formula	space group	system	theory	remark	result
Cs2PbC14Bi6	P1	-	r²SCAN+rVV10	-	calculated E_g 0.0 eV
Pb₄Zr₃TiO₁₂	Pm, monoclinic	(010) facet	band alignment in G0W0 (on r²SCAN's bands)	from the mean of two faces 1.9 eV apart	ionization energy (G0W0) 7.02 eV; E_vac − E_CBM (G0W0, most stable face) 2.82 eV
Bi₃AsO₆	P1̄, triclinic	-	r²SCAN, with faces that a learned potential relaxed and DFT didn't	-	formation energy of a 5 nm nanoparticle from MLIP-relaxed slabs (no DFT relaxation) -1.235 eV atom⁻¹
Li2Co5O10	C2/m	-	DFT-r2SCAN	-	calculated E_g 0.3 eV
Ca₃Ga₂As₂S₂	R3̄m, rhombohedral	-	r²SCANh	-	net magnetization 0.0 μB/atom
YRu₂Si₂	I4/mmm, tetragonal	-	DFT-r2SCAN	-	mean surface energy of the equilibrium morphology 2.00 J m⁻²; equilibrium crystal shape (ECS) flatness 1.47; Wulff shape elongation 1; sphericity of the Wulff shape 0.93; energy of formation of a 5 nm nanocrystal -0.704 eV atom⁻¹
Rh₂FeGa	Fm3̄m, cubic	-	DFT-r2SCAN	-	net magnetization 1.1 μB/atom
MgCd₃S₄	Cmcm, orthorhombic	-	r²SCAN+rVV10	-	atomic volume 25 Å^3/atom
Rb₂HgCd₂Te₄	Ibam, orthorhombic	-	r²SCAN+rVV10	-	bulk modulus 20 GPa
SrC₂	P4₂/mmc, tetragonal	-	a search for surface states (r²SCAN)	-	calculated in-gap extent of unoccupied surface states below the bulk CBM 0.00 eV; calculated band gap narrowing due to occupied surface states 0.00 eV; calculated portion of the bandgap spanned by surface states 0.00 eV
ScNb₄Ge₃	I4/mcm, tetragonal	-	DFT-r2SCAN	the magnetic order is undecided	maximum local magnetic moment 0.21 μ_B; magnetic polarization J 0.03 T; magnitude of the spin polarisation P at the Fermi energy 6 %; energetic preference for ferromagnetism over the lowest-lying alternative ordering 0.0 meV per magnetic atom
ErPt3Ga2	P63/mmc	-	DFT-r2SCAN	-	mass density 14.66 g cm⁻³; formation energy ΔE_cp relative to the most competing phases -27 meV/atom; DOS at the Fermi level 0.32 per eV per atom
Ag₄TiSnS₆	P3, trigonal	-	r²SCAN+rVV10	-	net magnetization 0.0 μB/atom
Nb4Fe5Al3	R-3m	-	DFT-r2SCAN	-	ΔE_f -0.2 eV atom⁻¹
Be₃Al₂P₄	I4̄2m, tetragonal	-	DFT-r2SCAN	-	mass density 2.31 g cm⁻³; formation energy ΔE_cp relative to the most competing phases 62 meV/atom; E_coh per atom 4.02 eV atom⁻¹
Mg₂TeS	Pnma, orthorhombic	-	DFT-r2SCAN	-	modulus of rigidity 16 GPa; modulus of elasticity in tension 43 GPa